{"compound": "ScPtGe", "space_group": "Pnma, No. 62", "system": "Zn_{Pt}, 1 in 8", "method": "DFT-HSE06", "substitution energy [eV]": 2.10}